Simulation summary

formula	space group	case	functional	remark	equilibrium log₁₀[c_pair/(c1 c2)] in dilute solution at 100 °C (c1 and c2 for unpaired atoms, all concentrations per host atom)	equilibrium log₁₀[c_pair/(c1 c2)] in dilute solution at 400 °C (c1 and c2 for unpaired atoms, all concentrations per host atom)
Mo	Im-3m	Al-P pair (Al on Mo's site and P on Mo's site), 108-site supercell	RPBE on rescaled r2SCAN geometries	not checked against measurements; may not be converged with the k-mesh; only an order of magnitude, with no vibrational entropy	1.7	1.6